Calculated properties

Calculations on Tc_Ti in tetragonal strontium titanate (I4/mcm) (charge -1, spin 1, about C2h symmetry, nucleus: O with 1 Ti at 1.87 Å, 1 Tc at 2.01 Å and 2 Sr at 2.70 to 2.71 Å, 2.01 Å from the atom with the most spin, mean of 2 alike) with r2SCAN on HSE06 geometries (remark: some of the distortion may be the host's own) yield a quadrupole coupling eQVzz/h of ¹⁷O of -2.05 MHz and a net spin on the atom (in its Voronoi cell) of 0.060 electrons. With r2SCAN on HSE06 geometries, we obtain for a Si_Hf-S_O pair in m-hafnium oxide (charge +1, spin 1/2, on the O site with 4 Hf at a mean 2.20 Å, about C1 symmetry, nucleus: O with 3 Hf at 2.04 to 2.14 Å, 5.04 Å from the atom with the most spin) (remark: this charge is never the stable one) a quadrupole coupling eQVzz/h of ¹⁷O of 0.54 MHz and a net spin on the atom (in its Voronoi cell) of 0.022 electrons. Calculations on a Mg_Hf-C_O pair in HfZrO₄ (HZO) (Pc) (polar orthorhombic phase, Hf and Zr in alternate (001) planes, charge +1, spin 1/2, on the O site with 2 Hf and 1 Zr at a mean 2.11 Å, about C1 symmetry, nucleus: O with 2 Zr at 2.10 to 2.30 Å and 2 Hf at 2.13 to 2.20 Å, 2.61 Å from the atom with the most spin) with r2SCAN on HSE06 geometries (remark: this charge is never the stable one) yield a quadrupole coupling eQVzz/h of ¹⁷O of -1.19 MHz and a net spin on the atom (in its Voronoi cell) of 0.026 electrons. Calculations on a N_O-Cu_Zn pair in wurtzite zinc oxide (charge -1, spin 1/2, about C3v symmetry, nucleus: O with 3 Zn at 1.95 Å and 1 Cu at 2.04 Å, 2.04 Å from the atom with the most spin, mean of 3 alike) with r2SCAN on HSE06 geometries yield a quadrupole coupling eQVzz/h of ¹⁷O of 0.85 MHz and a net spin on the atom (in its Voronoi cell) of 0.032 electrons. With r2SCAN on HSE06 geometries, we obtain for Co_Zr in monoclinic zirconia (P2₁/c) (charge -2, spin 3/2, about C1 symmetry, nucleus: O with 3 Zr at 2.10 to 2.19 Å and 1 Co at 2.32 Å, 2.32 Å from the atom with the most spin) a quadrupole coupling eQVzz/h of ¹⁷O of -1.04 MHz and a net spin on the atom (in its Voronoi cell) of 0.025 electrons. With r2SCAN on HSE06 geometries, we obtain for F on O's site next to Si on Ge's site in alpha-quartz GeO2 (P3121) (charge 0, spin 1/2, about C1 symmetry, nucleus: O with 2 Ge at 1.74 to 1.77 Å, 1.77 Å from the atom with the most spin) (remark: this charge is never the stable one) a quadrupole coupling eQVzz/h of ¹⁷O of -6.59 MHz and a net spin on the atom (in its Voronoi cell) of 0.117 electrons. Calculations on a S_O-Ge_Si pair in alpha-quartz silica (P3₂21) (charge +1, spin 1/2, about C1 symmetry, nucleus: O with 2 Si at 1.62 Å, 2.88 Å from the atom with the most spin) with r2SCAN on HSE06 geometries yield a quadrupole coupling eQVzz/h of ¹⁷O of -4.92 MHz and a net spin on the atom (in its Voronoi cell) of 0.036 electrons. With r2SCAN on HSE06 geometries, we obtain for Ge on Al's site next to Zn on Al's site in α-Al2O3 (R-3c) (charge -1, spin 1/2, about C3 symmetry, nucleus: O with 3 Al at 1.82 to 1.93 Å and 1 Ge at 2.07 Å, 2.07 Å from the atom with the most spin, mean of 3 alike) (remark: this charge is never the stable one) a quadrupole coupling eQVzz/h of ¹⁷O of 2.34 MHz and a net spin on the atom (in its Voronoi cell) of 0.119 electrons. Calculations on Ni_Hf in zircon-type hafnium silicate (charge -1, spin 3/2, about Cs symmetry, nucleus: O with 1 Si at 1.63 Å, 1 Ni at 2.10 Å and 1 Hf at 2.21 Å, 2.1 Å from the atom with the most spin, mean of 2 alike) with HSE06 hybrid DFT (remark: the sign means little, as η is near 1) yield a quadrupole coupling eQVzz/h of ¹⁷O of -4.16 MHz and a field-gradient asymmetry η of 0.99. Calculations on Rh_Ti in rutile (titanium dioxide) (charge +2, spin 3/2, about C2 symmetry, nucleus: O with 3 Ti at 1.93 to 1.99 Å, 4.5 Å from the atom with the most spin, mean of 4 alike) with DD-PBE0 on HSE06 geometries (remark: the ground state is unsure; the sign means little, as η is near 1) yield a quadrupole coupling eQVzz/h of ¹⁷O of 1.30 MHz. Calculations on Cl_O in cubic yttrium oxide (Ia3̄) (charge -1, spin 1, about C1 symmetry, nucleus: O with 4 Y at 2.23 to 2.28 Å, 6.76 Å from the atom with the most spin) with r2SCAN on HSE06 geometries yield a quadrupole coupling eQVzz/h of ¹⁷O of -0.85 MHz and a net spin on the atom (in its Voronoi cell) of 0.067 electrons. Calculations on a Si_Ga-Li_Ga pair in beta-gallium oxide (charge +1, spin 1, on the Ga site with 4 O at a mean 1.84 Å and the Ga site with 4 O at a mean 1.84 Å, about C1 symmetry, nucleus: O with 2 Ga at 1.90 to 2.01 Å and 1 Li at 1.95 Å, 2.95 Å from the atom with the most spin) with r2SCAN on HSE06 geometries yield a quadrupole coupling eQVzz/h of ¹⁷O of -10.7 MHz and a net spin on the atom (in its Voronoi cell) of 0.756 electrons.